Computed values

[ωB97M-V//r2SCAN+rVV10] a-SiO2 (4.1 OH/nm²), reaction O-H* + Hf(MeCp)2Me(OMe) → O-Hf(MeCp)2(OMe)* + CH4 (Hf(MeCp)2Me(OMe) = methoxo(methyl)bis(methylcyclopentadienyl)hafnium) at a full inhibitor layer of bis(dimethylamino)dimethylsilane (bound by SiMe2(NMe2)2 + H* → SiC4H12N* + C2H7N; 2.1 per nm²), 1.45 nm² supercell (remark: not checked against measurements; one patch of a glass that a learned potential made; the slab has a lower form): apparent activation energy relative to the separated reactants = 0.56 eV, ETS − EIS, with the adsorbed state as initial state (IS) = 1.61 eV, ΔETS, inhibited minus uninhibited surface, each at its best site = 1.17 eV, adsorbed-product state energy with respect to the isolated reactants = -0.59 eV, ΔE_rxn (separated reactants → separated products) = -1.33 eV